- alpha-Al2O3 (R-3c), interstitial Al, net spin 0 μB at charge +3 and 1 μB at charge +2: HSE (remark: one charge is never the lowest (negative U); from an extrapolated curve; such values missed their lab check) reorganisation energy λ for q = +2, starting at the q = +3 equilibrium geometry 2.38 eV, dimensionless Huang–Rhys coupling constant S for the defect relaxing in charge state +2 from its charge +3 geometry 39
- surface reaction Pt(CO)* ⟶ Pt* + CO* over Si-terminated PtSi (011) (b < a < c) bearing 15.8 Si per nm² of precoverage, 1.58 nm² cell: rev-vdW-DF2 (remark: this method missed its lab check on clean surfaces' barriers; the surface itself rearranges; the search may have missed a lower arrangement of the layer) Ea from the adsorbed reactant 1.36 eV, reverse barrier height, Eb,rev, from products at infinite separation on the surface 0.81 eV
- non-centrosymmetric orthorhombic Pca21 HfO2 with Se on 1.56% of the anion positions, stress-free, Hf32O63Se cell, uniform polarization reversal through the tetragonal structure: r2SCAN+rVV10 (remark: the tetragonal structure is no minimum here, so the path may pass by others) mean displacement of the anion sublattice relative to the cation sublattice 0.603 Å, average effective charge carried by an anion during switching -1.94 e
- bixbyite In2O3 (Ia-3), Zn dopant on an In site (ZnIn), on the In site with 6 O neighbours at a mean 2.19 Å, net spin 1 μB at charge 0 and 0 μB at charge -1, in a metastable form at charge 0: DD-r2SCAN (remark: the same atoms are lower as another defect; such values missed their lab check) vertical transition energy for radiative electron capture, initial charge state 0 0.85 eV, vertical photoionization energy for electron emission from charge state -1 2.95 eV